crystal	symmetry	system	theory	remark	result	measured
trigonal Mg2ZnBi2	P3m1	-	PET-MAD-S 1.6 (machine-learned potential)	-	Voigt–Reuss–Hill shear modulus 19.32 GPa; aggregate Young's modulus Y (VRH) 50.73 GPa; elastic stiffness constant C11 76.76 GPa; elastic stiffness constant C12 35.21 GPa; elastic stiffness constant C13 25.43 GPa; elastic stiffness constant C33 80.61 GPa	-
kesterite Cu2ZnGeTe4	-	-1% uniaxial strain along [100]	SevenNet-l3i5 (machine-learned potential)	without LO-TO splitting	ω_max(Γ) 210 cm⁻¹	-
LaZnSi	P-6m2	-	DFT-PBEsol	-	volume per atom 21.8 Å³ per atom	-
MgCd4ZnSe6	P3m1	-	DFT-PBEsol	-	computed band gap 0.78 eV	-
orthorhombic NbMo2	Cmcm	-	PET-OMAD-S (machine-learned potential)	-	ΔHf -0.10 eV per atom	-
tetragonal PtNiCu6	P4/mmm	-	DFT-PBEsol	-	volume per atom 11.7 Å³ per atom	-
tetragonal MgAg2GeO4	I-4	-	DFT-PBEsol	without LO-TO splitting	ω_max(Γ) 737 cm⁻¹	-
rhombohedral CaPdAlGe	R3m	-	r2SCAN+D3(BJ)-ATM	-	product of resistivity and electron mean free path in the ab plane 12.59 10⁻¹⁶ Ω m²; (ρλ)_c 15.54 10⁻¹⁶ Ω m²	-
Heusler ScCo2Sn	-	-	DFT (LDA)	-	net magnetization 0.25 Bohr magnetons per atom	saturation moment per atom = 0.255 μB (at 4.2 or 5 K)
orthorhombic Al4NP3	Amm2	-	PET-OMAD-S (machine-learned potential)	-	bulk modulus B 95 GPa	-
hexagonal NbNiSi	P-62m	-	DFT-r2SCAN	-	DOS near EF (about ±0.2 eV) 0.749 states/eV per atom	-
chalcopyrite CdSnAs2	I-42d	-0.5% biaxial strain in the (100) plane	DFT-PBEsol	-	volume per atom 27.8 Å³ per atom	-